Simulation summary

With r2SCAN, we obtain for Mg5PbBi2 (#164) a calculated band gap E_g of 0.00 eV.
With r2SCAN, we obtain for Ta6Zn17 (#164) a calculated band gap E_g of 0.00 eV.
With G0W0 with spin-orbit coupling, we obtain for NaHfON (#160) a calculated band gap E_g of 5.17 eV.
Calculations on SrPb2Cl6 (#189) with HSE06 yield a calculated band gap E_g of 4.11 eV.
Calculations on ordered BaHg0.5Cd0.5O2 (#123) with HSE06 yield a calculated band gap E_g of 0.08 eV.
With r2SCAN, we obtain for LuZn3 (P63/mmc) a calculated band gap E_g of 0.00 eV.
With HSE06, we obtain for BaAuI (#62) a calculated band gap E_g of 1.56 eV.
Calculations on RbAl2F7 (#123) with HSE06 yield a calculated band gap E_g of 9.58 eV.
With HSEsol, we obtain for ScAlN2 (I41/amd) a calculated band gap E_g of 2.00 eV.
Calculations on TlMnCrO4 (#11) with r2SCAN+rVV10 yield a calculated band gap E_g of 0.87 eV.
With DD-r2SCANH with spin-orbit coupling, we obtain for BeSnF4 (P4/n) a calculated band gap E_g of 7.59 eV.
Calculations on lithium orthoborate (Li3BO3) (#13) with HSE06 yield a calculated band gap E_g of 7.00 eV.
With PBE, we obtain for zircon-type lutetium phosphate a calculated band gap E_g of 5.83 eV. Experimentally, it has a band gap of 8.27 eV (approximate).
With HSE06, we obtain for Na6HfO5 (#107) a calculated band gap E_g of 4.00 eV.
Calculations on calcium titanate (CaTiO3) (#167) with HSE06 yield a calculated band gap E_g of 3.89 eV. In experiments on CaTiO3 (Pnma), the band gap is 3.5 eV (approximate value).
Calculations on LiMg2F5 (Cc) with HSE06 yield a calculated band gap E_g of 9.71 eV.
With HSE06, we obtain for germanium telluride (GeTe) (#194) a calculated band gap E_g of 0.00 eV. When GeTe (amorphous) is measured, the optical gap is 0.5 eV (300 K, photon energy where absorption coefficient is 100 cm-1, optical absorption).
Calculations on zinc rhodium oxide spinel with r2SCAN+rVV10 yield a calculated band gap E_g of 1.38 eV. Experiment gives ZnRh2O4 (Fd-3m) a band gap of 2.1 eV (normal spinel, approximate value, ligand-field gap).
Calculations on rhombohedral arsenic telluride with r2SCAN+rVV10 yield a calculated band gap E_g of 0.30 eV. Measurements on As2Te3 (C2/m) find a band gap of 1.0 eV (298 K).
Calculations on Sr2ZnO2I2 (#164) with HSE06 yield a calculated band gap E_g of 1.57 eV.
Calculations on antimony(III) oxyfluoride (SbOF) (#19) with HSE06 yield a calculated band gap E_g of 4.89 eV.
Calculations on K5V12O6F17 (#123) with r2SCAN+U yield a calculated band gap E_g of 0.99 eV.
Calculations on Cs3Sb7 (#186) with HSE06 yield a calculated band gap E_g of 1.75 eV.
Calculations on Na2BeSnS4 (#7) with HSE06 with spin-orbit coupling yield a calculated band gap E_g of 3.51 eV.